Calculated properties

According to DD-PBE0 on HSE06 geometries, a pair made of a Ca-for-Hf substitution and an O-site vacancy (Ca<sub>Hf</sub>–V<sub>O</sub>) in monoclinic HfO<sub>2</sub> (charge -1, spin 1/2, on the O site with 3 Hf at a mean 2.08 Å, about C1 symmetry, nucleus: O with 4 Hf at 2.08 to 2.25 Å, 4.92 Å from the atom with the most spin) (remark: the sign means little, as η is near 1) has a ¹⁷O nuclear quadrupole coupling e²Qq/h of -0.74 MHz.